Ti3W2MoB4 (space group Amm2) by r2SCAN (remark: +1.78 eV on another face) → ΔE(H*) − ΔE(OH*) computed with r2SCAN 1.17 eV